First-principles data

Compound & Space group & System & Method & Result \\
\hline
ordered Cd$_{0.875}$Zn$_{0.125}$Te & F-43m & Ag at the Zn position & the study of a defect (r²SCAN+rVV10, against HSE06's band edges) & E$_{f}$(defect) at E$_{F}$ = (E$_{V}$ + E$_{C}$)/2 for the most favorable chemical potentials 0.08 eV; defect formation energy at mid-gap on the lowest-energy site under the most favorable growth conditions 0.08 eV \\
Ga4SiO8 & C2/m & interstitial F & the study of a defect (r²SCAN, against HSE06's band edges) & E$_{f}$(defect) at E$_{F}$ = (E$_{V}$ + E$_{C}$)/2 for the most favorable chemical potentials 1.88 eV; formation energy of the interstitial with the Fermi level at midgap, referenced to the pure element -0.87 eV \\
ordered Mg$_{0.5}$Zn$_{0.5}$SnAs$_{2}$ & I-4 & Cr at the Sn position & the study of a defect (r²SCAN+rVV10, against HSE06's band edges) & E$_{f}$(defect) at E$_{F}$ = (E$_{V}$ + E$_{C}$)/2 for the most favorable chemical potentials 1.61 eV; defect formation energy at mid-gap on the lowest-energy site under the most favorable growth conditions 1.61 eV \\
Ba$_{3}$ScBi$_{3}$ & Cmce & Pb at the Bi position & the study of a defect (r²SCAN+rVV10, against HSE06's band edges, with one trapped carrier's self-interaction removed) & E$_{f}$(defect) at E$_{F}$ = (E$_{V}$ + E$_{C}$)/2 for the most favorable chemical potentials 0.69 eV; defect formation energy at mid-gap on the lowest-energy site under the most favorable growth conditions 0.69 eV \\
Cu$_{2}$HgSnSe$_{2}$S$_{2}$ & C2 & Na interstitial & the study of a defect (r²SCAN, against HSE06's band edges) & E$_{f}$(defect) at E$_{F}$ = (E$_{V}$ + E$_{C}$)/2 for the most favorable chemical potentials 1.09 eV; formation energy of the interstitial with the Fermi level at midgap, referenced to the pure element -0.76 eV \\
In$_{6}$SnBr$_{8}$ & R-3 & Co at the Sn position & the study of a defect (r²SCAN+rVV10, against HSE06's band edges) & E$_{f}$(defect) at E$_{F}$ = (E$_{V}$ + E$_{C}$)/2 for the most favorable chemical potentials 0.56 eV \\
SiTeS & P2$_{1}$/c & H interstitial & the study of a defect (r²SCAN+rVV10, against HSE06's band edges) & E$_{f}$(defect) at E$_{F}$ = (E$_{V}$ + E$_{C}$)/2 for the most favorable chemical potentials 1.83 eV \\
In$_{2}$S$_{3}$ & I4$_{1}$/amd & Yb at the In position & the study of a defect (r²SCAN, against HSE06's band edges) & E$_{f}$(defect) at E$_{F}$ = (E$_{V}$ + E$_{C}$)/2 for the most favorable chemical potentials 0.44 eV \\